Calculated properties

Crystal & Space group & System & Functional & Result \\
\hline
ScAlSiTe & P-3m1 & (0001) surface & r²SCAN+rVV10 & electron work function 5.47 eV \\
monoclinic CeZr₂CN₂ & C2/m, monoclinic & - & PBEsol & net magnetization 0.00 μB per atom \\